DFT results

r2SCAN+rVV10 predicts that the potassium gallium chloride KGaCl₄ in Pnna, orthorhombic has a potassium 3p occupation number per atom of 6.0, an occupied K 3p band centre relative to the VBM of -10.93 eV, a gallium 4s occupation number per atom of 0.8, an occupied Ga 4s band centre relative to the VBM of -7.37 eV, a gallium 4p occupation number per atom of 1.5 and a chlorine 3p occupation number per atom of 5.5.
r²SCAN predicts that intermetallic Ti₂Cu₄Zn in Immm, orthorhombic has a titanium 3d occupation number per atom of 3.1, a normalized first moment of the occupied Ti 3d projected density of states about EF of -1.54 eV, a copper 3d occupation number per atom of 9.7, a normalized first moment of the occupied Cu 3d projected density of states about EF of -3.27 eV, a zinc 3d occupation number per atom of 9.9 and a normalized first moment of the occupied Zn 3d projected density of states about EF of -7.36 eV.